Simulation summary

According to LDA, rutile-type RhO2 (100) (t_film = 4.5 Å) has a density of states within about 0.2 eV of the Fermi level of 1.057 states/eV per atom.
At the r2SCAN+rVV10 level, HfNi4As2 (001) [#136] (t_film = 9.4 Å) shows a density of states within about 0.2 eV of the Fermi level of 0.772 states/eV per atom.
According to PBEsol, the (111) surface plane of awaruite (Ni3Fe) (t_film = 8.1 Å) has a density of states within about 0.2 eV of the Fermi level of 0.818 states/eV per atom, a spin polarisation near the Fermi level of -67.68 % and a largest spin moment on one atom of 2.912 μB.
At the PBEsol level, ThGaSi (100) [#119] (t_film = 4.2 Å) (remark: doubtful) shows a density of states within about 0.2 eV of the Fermi level of 0.315 states/eV per atom.
At the PBE level, the (001) surface of TiRuSi [Pnma] (14.5 Å film) shows a density of states within about 0.2 eV of the Fermi level of 0.830 states/eV per atom.
According to SCC-DFTB (tight binding), Ag (0001) [#166] (t_film = 4.7 Å) has a density of states within about 0.2 eV of the Fermi level of 0.346 states/eV per atom.
At the PBEsol level, TiTaC2 (10-10) [#166] (t_film = 3.6 Å) shows a density of states within about 0.2 eV of the Fermi level of 0.374 states/eV per atom.
According to revPBE, CaGa2 (11-20) [#194] (t_film = 9.0 Å) has a density of states within about 0.2 eV of the Fermi level of 0.661 states/eV per atom.
At the PBE level, Pt2InAs [#31] shows a density of states within about 0.2 eV of the Fermi level of 0.288 states/eV per atom.
According to r2SCAN+rVV10, ordered W0.8Mo0.2 [#12] has a density of states within about 0.2 eV of the Fermi level of 0.423 states/eV per atom.
According to PBE, the (0001) surface of D024 HfPd3 [P63/mmc] (16.3 Å film) (remark: doubtful) has a density of states within about 0.2 eV of the Fermi level of 0.151 states/eV per atom.
According to PBEsol, FeNiF4 (010) [#65] (t_film = 13.4 Å) has a density of states within about 0.2 eV of the Fermi level of 0.776 states/eV per atom, a spin polarisation near the Fermi level of -100 % and a largest spin moment on one atom of 3.785 μB.